First-principles data

the LaCaSi2 (0 0 1) surface (Cmcm) (9.8 Å thin film) was studied in MACE-MPA-0 (machine-learned potential), where its E_surf equals 0.97 J/m².

Substitutional Bi on the Te site (Bi_Te) (next to 1 Au and 2 Ga) in Ga5AuTe8 (P-42m) (12.5% Bi doping) was studied in SG4, where its computed energy gap between occupied and unoccupied states equals 0.000 eV.

Ga2Ir2FeTi2Mg (P-4m2) was studied in PBEsol+DMFT, where its largest long-lived d-shell local moment in the paramagnetic state equals 1.038 μ_B and its maximum short-time (τ = 0) d-shell moment equals 1.929 μ_B.

The (110) surface of Zr2AuB2 (Cmmm) (12.2 Å film) was studied in hybrid DFT (HSE06), where its electronic density of states near the Fermi level (within about 0.2 eV) equals 0.337 states/eV per atom.

NiZnAu12Nb2 (I4/mmm) was studied in PET-OMat-S (machine-learned potential), where its Voigt–Reuss–Hill shear modulus equals 19.23 GPa, its isotropic Young's modulus in the Voigt–Reuss–Hill (VRH) scheme equals 55.18 GPa, its maximum phonon frequency at Γ (simulation cell) equals 150.8 cm⁻¹, its polycrystalline Poisson's ratio ν (Hill average) equals 0.435, its isotropic aggregate VP equals 3.238 km s⁻¹ and its vt (polycrystal) equals 1.098 km s⁻¹.

Within DFT (LDA), Fe3GaSn2 (P6/mmm) is found to have a maximum site-projected spin moment of 1.870 μ_B.

Within MACE-MPA-0 (machine-learned potential), Cu4FeSeS3 (Cm) is found to have an atomic volume of 17.5 Å3/atom.

the chromium gallium carbide (11-20) surface (R-3m) (4.3 Å thin film) was studied in HSE12, where its computed energy band gap equals 0.00 eV. Experimentally, bulk Cr2GaC (Cr2AlC type, P63/mmc) has a band gap of 0 eV (a metal, no gap).

Substitutional Bi on the Sb site (Bi_Sb) in pyrochlore calcium pyroantimonate (substitution level 1/8) was studied in DFT (PBEsol), where its computed energy gap between occupied and unoccupied states equals 0.000 eV.

AlCo4Nb (F-43m) was studied in HSE12s, where its electronic density of states near the Fermi level (within about 0.4 eV) equals 0.150 states/eV per atom, its degree of spin polarisation around EF equals 15.43 % and its maximum site-projected spin moment equals 2.256 μ_B.

the AgYCa2 (1 1 0) surface (P4mm) (12.9 Å thin film) was studied in DFT (PBEsol), where its computed energy band gap equals 0.00 eV.

Within r2SCAN+SOC, CuRbCs4Sb2 (R-3m) (remark: doubtful: it includes the strain energy of another functional's geometry) is found to have a ΔEf of -0.47 eV atom⁻¹.

Within DFT (PBEsol), a neutral P-on-Cu antisite defect (P_Cu) in Cu4YP2 (P4_2/mnm) (relative to the pure elements, supercell of 28 atoms) is found to have a formation energy of 1.47 eV.

Substitutional P on the Bi site (P_Bi) in LaGaSbBi (P2_1) (substitution level 1/8) was studied in PET-OMat-S (machine-learned potential), where its ΔE_sub equals 0.06 eV.

Al4PtCo2Ru (P4/mmm) was studied in hybrid DFT (HSE06), where its electronic density of states near the Fermi level (within about 0.4 eV) equals 0.222 states/eV per atom.

Within DFT (PBEsol), substitutional Hg on the Au site (Hg_Au) in AuPdZr2 (P4/mmm) (substitution level 1/8) is found to have a ΔE_sub of 0.57 eV.